Simulation summary

| compound | symmetry | functional | D(E) averaged from about 0.2 eV below to about 0.2 eV above EF [states/eV per atom] |
|---|---|---|---|
| Hf5BN4 | I4/m | BLYP | 0.269 |